First-principles data

compound	symmetry	system	functional	remark	result
CaNi2P4	Fddd, no. 70	(100) face, 5.1 Å thin film	r2SCAN	-	mean density of states in a window of roughly ±0.2 eV centred on E_F 0.507 states/eV per atom
V2CS	R-3m	(11-20) surface, 4.6 Å film	r2SCAN	-	mean density of states in a window of roughly ±0.2 eV centred on E_F 0.766 states/eV per atom
ScSbSe	P4/nmm, no. 129	(110) face, 10.7 Å thin film	LDA	-	mean density of states in a window of roughly ±0.2 eV centred on E_F 0.470 states/eV per atom
LaRhSn	P-62m, no. 189	-	N12	-	mean density of states in a window of roughly ±0.2 eV centred on E_F 0.760 states/eV per atom
MgNiSn2	Cmmm, no. 65	(100) face, 4.6 Å thin film	GAM	-	mean density of states in a window of roughly ±0.2 eV centred on E_F 0.596 states/eV per atom
Sc3PtGa5	P-62m, no. 189	(10-10) face, 11.4 Å thin film	HSE06	-	mean density of states in a window of roughly ±0.2 eV centred on E_F 0.400 states/eV per atom
MgLaCu2Ga2	P-3m1, no. 164	(11-20) face, 8.5 Å thin film	PBEsol	-	mean density of states in a window of roughly ±0.2 eV centred on E_F 0.746 states/eV per atom
SiSn	I213	-	LDA	-	mean density of states in a window of roughly ±0.2 eV centred on E_F 0.395 states/eV per atom
AuZn2Ga	-	(110) film, about 7 Å thick, with Ni for the outermost Au	r2SCAN	doubtful	mean density of states in a window of roughly ±0.2 eV centred on E_F 0.442 states/eV per atom
Hf4MoPd	P4/mmm, no. 123	(110) face, 11.7 Å thin film	HSE06	-	mean density of states in a window of roughly ±0.2 eV centred on E_F 0.895 states/eV per atom
TaSe2	R-3m, no. 166	-	LDA	-	mean density of states in a window of roughly ±0.2 eV centred on E_F 0.562 states/eV per atom; mean magnitude of the group velocity on the Fermi surface 4.820 10⁵ m/s
Co2WSi2	I4/mmm, no. 139	-	PBEsol	-	mean density of states in a window of roughly ±0.2 eV centred on E_F 0.741 states/eV per atom; modulus of rigidity (Hill average) 88.98 GPa; E_VRH 238.0 GPa; C11 335.1 GPa; C12 211.1 GPa; C13 178.2 GPa
TiTa2Mo	Immm, no. 71	(010) face, 6.9 Å thin film	LDA (VWN)	-	mean density of states in a window of roughly ±0.2 eV centred on E_F 1.323 states/eV per atom
Y5SiSe4	I4/m, no. 87	(100) face, 9.0 Å thin film	LDA	-	mean density of states in a window of roughly ±0.2 eV centred on E_F 0.461 states/eV per atom
LaYBC2	I4mm	-	WC	-	mean density of states in a window of roughly ±0.2 eV centred on E_F 0.306 states/eV per atom
AgIn	P6/mmm	(10-10) surface, 18.1 Å film	r2SCAN	-	mean density of states in a window of roughly ±0.2 eV centred on E_F 0.384 states/eV per atom
Ti2VN3	P2_1/m, no. 11	(010) face, 4.4 Å thin film	r2SCAN	-	mean density of states in a window of roughly ±0.2 eV centred on E_F 0.645 states/eV per atom
Ag6Al	C2/m, no. 12	-	r2SCAN	-	mean density of states in a window of roughly ±0.2 eV centred on E_F 0.268 states/eV per atom
MnP-type VS	-	(110) face, 4.1 Å thin film	PBEsol	-	mean density of states in a window of roughly ±0.2 eV centred on E_F 0.664 states/eV per atom
V4Mo5	I4/mmm, no. 139	(100) face, 9.1 Å thin film	SCAN+rVV10	-	mean density of states in a window of roughly ±0.2 eV centred on E_F 1.282 states/eV per atom
Ag2Zn8Ga	C2/m, no. 12	(100) face, 20.1 Å thin film	PBEsol	doubtful	mean density of states in a window of roughly ±0.2 eV centred on E_F 0.281 states/eV per atom
MgB	R-3m, no. 166	(11-20) face, 9.4 Å thin film	vdW-DF3-opt1	doubtful	mean density of states in a window of roughly ±0.2 eV centred on E_F 0.336 states/eV per atom
Ti3RuPd4	P4/mmm	(110) surface, 9.0 Å film	PBEsol	-	mean density of states in a window of roughly ±0.2 eV centred on E_F 0.795 states/eV per atom
BaAuGa2	Cmcm, no. 63	(001) face, 7.2 Å thin film	r²SCAN+SOC	-	mean density of states in a window of roughly ±0.2 eV centred on E_F 0.468 states/eV per atom
CsNaSb	I4/mmm, no. 139	-	WC	-	mean density of states in a window of roughly ±0.2 eV centred on E_F 0.187 states/eV per atom
Cu8Ge	I4/mmm	(100) surface, 3.8 Å film	LDA	doubtful	mean density of states in a window of roughly ±0.2 eV centred on E_F 0.379 states/eV per atom
Au2InSn	Pmmn, no. 59	(100) face, 4.2 Å thin film	HSEsol	-	mean density of states in a window of roughly ±0.2 eV centred on E_F 0.400 states/eV per atom
NiBi4	P4/nbm, no. 125	(100) face, 9.7 Å thin film	v2-sregTM	-	mean density of states in a window of roughly ±0.2 eV centred on E_F 0.560 states/eV per atom
SrMgZn2Ge2	P-3m1, no. 164	(11-20) face, 10.7 Å thin film	LDA	-	mean density of states in a window of roughly ±0.2 eV centred on E_F 0.142 states/eV per atom
LaAu4AgGa2	R-3m, no. 166	(11-20) face, 8.9 Å thin film	HSE06	doubtful	mean density of states in a window of roughly ±0.2 eV centred on E_F 0.338 states/eV per atom
ScRhCuAl	F-43m, no. 216	-	HSE06	-	mean density of states in a window of roughly ±0.2 eV centred on E_F 0.438 states/eV per atom; mean magnitude of the group velocity on the Fermi surface 6.671 10⁵ m/s
HfZrCSi	-	slab cut parallel to the (110) plane, thickness t ≈ 12 Å (ordered-cell indices)	HSE06	-	mean density of states in a window of roughly ±0.2 eV centred on E_F 0.158 states/eV per atom